CuSbTe (space group Pnma), Zn substituting for Cu, 1 in 8 by GGA-PBEsol (remark: doubtful: it includes the strain energy of another functional's geometry) → substitution energy -0.08 eV